Calculated properties

AgAl₄Ba₂Mg (space group C2/m) was studied in r2SCAN, where its average distance from Ag to its 6 nearest neighbors equals 2.666 angstrom and its average distance from Mg to its 6 nearest neighbors equals 2.799 angstrom.